First-principles data

When Bi3Sn2Ag [Cc] is calculated with r²SCAN, the volume is 37.4 Å³/atom.